Simulation summary

- pristine Ir(111) surface, reaction TaCl5 → TaCl4* + Cl* (dissociative adsorption), surface supercell of 1.02 nm²: r²SCAN+rVV10 Bader charge of the reacting Ir atom at the transition state 0.13 e, Bader charge of the reacting Ta atom at the transition state 2.19 e, Bader charge of the reacting Cl atom at the transition state -0.45 e